DFT results

Co3Ga (I4/mmm), (100) surface, 5.4 Å film by HSE06 hybrid DFT (remark: doubtful) → work function Φ 4.20 eV
Zr3S2Se3Te (Cm), 2D sheet, 2L by r2SCAN+D3(BJ) → cleaving energy 0.34 J/m2
rock-salt PbSe (Fm-3m), Hf substituting for Pb, 6.25% Hf by r2SCAN meta-GGA → a-axis length 6.159 angstrom, mean distance between the dopant and its 6 nearest neighbours 2.732 angstrom, relative change in volume per atom -0.917 %
CoPd (P-3m1), (10-10) facet, t_film = 9.1 Å by DFT (PBEsol) → work function Φ 4.86 eV
Ta3Mo2Cr3N4 (P4mm), neutral Mo vacancy (site 1 of 2), 48-atom cell by r2SCAN meta-GGA (remark: doubtful) → largest host-atom relaxation distance 0.056 angstrom
BRbS$_3$ (P2$_1$/c), K at the Rb position, sublattice concentration 1/8 by vdW-DF2 (remark: doubtful: it includes the strain energy of another functional's geometry) → substitution energy 0.12 eV
Sr4RuGaO8 (Cmmm) by vdW-DF (remark: not the ground state) → largest local magnetic moment (spin contribution) 1.791 μB
MgBeZnTe3 (P3m1), (11-20) facet, t_film = 8.5 Å by r2SCAN+D3(BJ) → E_vac − E_CBM 3.03 eV